Simulation summary

At the Boltzmann equation in the hybrid HSE06+D3 level, HfS$_{3}$ (space group P2$_{1}$/m) (temperature: 300) shows a mean phonon thermal conductivity at 300 K from Boltzmann transport with the HSE06 hybrid functional of 14.08 W/(m K), a LTC in the most thermally resistive direction at 300 K from the phonon Boltzmann equation at the HSE06 level of 2.20 W/(m K), a max/min LTC anisotropy at 300 K (DFT-HSE06 + BTE) of 11.91, a mean relative phonon linewidth at 300 K (BTE, HSE06) of 0.90 % and a HSE06 BTE fraction of phonon thermal conductivity arising from intermode tunneling at 300 K of 1.00 %.
According to Boltzmann equation in the hybrid HSE06, Li$_{2}$Zn$_{3}$Ge$_{3}$O$_{4}$N$_{4}$ (space group P$\bar{4}$) (temperature: 300) has a mean phonon thermal conductivity at 300 K from Boltzmann transport with the HSE06 hybrid functional of 21.11 W/(m K), a LTC in the most thermally resistive direction at 300 K from the phonon Boltzmann equation at the HSE06 level of 7.87 W/(m K), a max/min LTC anisotropy at 300 K (DFT-HSE06 + BTE) of 3.52, a mean relative phonon linewidth at 300 K (BTE, HSE06) of 0.78 % and a HSE06 BTE fraction of phonon thermal conductivity arising from intermode tunneling at 300 K of 1.00 %.